DFT results

formula & space group & theory & isotropic shear modulus μ (Hill approximation) [GPa] & Hill-averaged Young's modulus [GPa] & elastic stiffness c11 [GPa] & elastic stiffness c12 [GPa] & elastic stiffness c13 [GPa] & elastic stiffness c33 [GPa] \\
\hline
Au2HgSiTe4 & I-42m & PBEsol & 15.67 & 42.92 & 69.13 & 47.45 & 49.43 & 62.76 \\
Ba$_2$InO$_4$ & No. 139 & SevenNet-0 (machine-learned potential) & 38.30 & 99.76 & 131.2 & 49.37 & 59.49 & 165.7 \\